Simulation summary

## InTaO₄ (C2)
MN12-SX results
calculated electronic band gap: 4.3 eV

## (112̄0) BaOsFeO₆ surface (P312), 7.6 Å thick layer
DFT-r2SCAN results
E_vac − E_CBM: 5.2 eV